crystal & case & method & remark & E$_{TS}$ − E(gas-phase reactant) [eV] \\
\hline
loss of one H atom from adsorbed Ir(CH$_{2}$CHCH$_{2}$)$_{3}$ to the Ir(111) surface, leaving Ir(CH$_{2}$CHCH$_{2}$)$_{2}$(CH$_{2}$CHCH)* and H*, at a CO precoverage of 5.6 per nm² & A = 1.61 nm² & optB88-vdW//rev-vdW-DF2 & the same calculation in rev-vdW-DF2 missed its lab check on clean surfaces' barriers; the barrier may be too high, as the path starts above the reactants' lowest state; any barrier to entering the layer is left out & -0.50 \\
reaction chd* → cyclo[CH2CHCHCHCHCH]* + H* on Mo(110) precovered with 2.3 (EtCp) per nm² & 1.75 nm² cell, chd: 1,3-cyclohexadiene & optB88-vdW//rev-vdW-DF2 & the same calculation in rev-vdW-DF2 missed its lab check on clean surfaces' barriers; any barrier to entering the layer is left out & -0.72 \\